DFT results

With HISS, we obtain for an unsaturated bond on a Si atom bonded to three N atoms, close to the interface of Si3N4 on GaN(1-100) (4.5 Å into the amorphous Si3N4 from interface 1) (remark: one site in one model; the same calculation in HSE06 missed its lab check) a transition level above valence band of GaN (+1/-1) of 3.68 eV.

With r²SCAN+rVV10, we obtain for a loss peak (mostly the O-H stretch of OH bonded to Hf) in the infrared difference spectrum (after less before, reacting groups only, field normal to the surface, 20 cm-1 line width) of the step O-H* + SiH3(NSi2H6) → O-SiH3* + disilazane on hydroxylated monoclinic HfO2(-111) with terminal and bridging OH densities of 2.3 and 2.3 nm⁻² respectively (1.3 nm² cell) (remark: not checked against measurements; the product may have lower forms) an infrared intensity lost (per cell, as that of one line of the same height) of 13 km/mol.

With r²SCAN+rVV10 with HSE06 band edges, we obtain for Ir on Al's site in GaAlSb2 [P-4m2] (an ordered alloy) (remark: a lower state may be missing) a highest stable charge of 1 e.

With rev-vdW-DF2, we obtain for Rh(EtCp)(chd) adsorbed on Rh(111) precovered with 7.6 O per nm² (1.57 nm² cell, chd: 1,3-cyclohexadiene) (remark: this method missed its lab check on clean surfaces; the layer rearranges into a lower form than its reference; includes a transfer of charge that depends on the cell, and is probably overstated; the layer has a lower arrangement that the search missed; the search may have missed a lower arrangement of the layer; it binds differently on the clean surface) a change in adsorption energy from the clean surface (positive if weaker) of 0.26 eV.